Calculated properties

| crystal | space group | method | remark | total magnetic moment per atom [μB per atom] |
|---|---|---|---|---|
| Ac2ZnNiO5 | Ima2 | r2SCAN+U | - | 0.0 |
| SrCuAs | P63/mmc | r2SCAN+rVV10 | - | 0.0 |
| Mg2Ir5B2As | P4/mbm | r2SCAN | - | 0.0 |
| HfZrN3 | Pbam | r2SCAN | - | 0.0 |
| Na3Mn5Si8O24 | C2/m | r2SCAN+U+rVV10 | - | 0.6 |
| SiB3O6 | P-6 | r2SCAN | - | 0.0 |
| Y3CoAl3Ge2 | P-62m | r2SCAN | - | 0.0 |
| Sr3MoO6 | R-3 | r2SCAN | - | 0.0 |
| Cs2NbSeBr5 | I4mm | r2SCAN+rVV10 | - | 0.0 |
| Be11C4N2 | C2/m | r2SCAN+rVV10 | - | 0.0 |
| Hf4ZrTi | P-6m2 | r2SCAN | the magnetic order is undecided | 0.0 |
| Na2ZrGe2O7 | C2/c | PBEsol | - | 0.0 |
| Hg3S2 | P-1 | HSE06+D3 | - | 0.0 |
| Ba2CoGeO6 | P21 | r2SCAN+U | - | 0.0 |
| Li2NiH6 | P-3m1 | r2SCAN | - | 0.0 |
| RbAuSe3 | C2/c | r2SCAN+rVV10 | - | 0.0 |
| RbMn2O3 | C2221 | r2SCAN+U | - | 0.0 |
| Ac7CoN2 | P-3m1 | r2SCAN | - | 0.2 |
| alpha-gallium sesquioxide | - | r2SCAN+rVV10 | - | 0.0 |
| anhydrous magnesium sulfate (MgSO4) | I41/amd | HSE06 | - | 0.0 |
| phosphorus(III) chloride (PCl3) | Pnma | r2SCAN+D4 | - | 0.0 |
| SrCa2SbN | P4/mmm | r2SCAN | - | 0.0 |
| LiAlC | Pnma | r2SCAN+rVV10 | - | 0.0 |
| CsCoFeF6 | C2/m | r2SCAN+U | - | 0.2 |